{"compound": "ordered Cd2Ge0.5Si0.5O4", "space_group": "P2/m", "system": "under biaxial strain of +0.8% in the (010) plane", "method": "GLLB-SC", "theoretical direct band gap [eV]": 2.295}
{"compound": "Fe3 Se1", "space_group": "Cmcm", "method": "HSE", "mean density of states in a window of roughly ±0.2 eV centred on EF [states/eV per atom]": 0.273, "spin polarization around the Fermi energy [%]": -32.23, "maximum site-projected spin moment [μ_B]": 3.267}